r2SCAN+rVV10 predicts that the reaction O-GaMe2* + Me2NNH2 → O-GaMe(NHNMe2)* + CH4 (co-reactant's ligand exchange; following O-H* + GaMe3 → O-GaMe2* + CH4; the grafted Ga is bonded to one O and one OH of the surface) on α-cristobalite SiO2(101) surface with 4.9 single silanol groups/nm² (in-plane supercell area of 1.63 nm²) has a product bond length r(Ga–N) for the newly formed bond of 1.86 Å and a product bond length r(H–O) for the newly formed bond of 0.98 Å.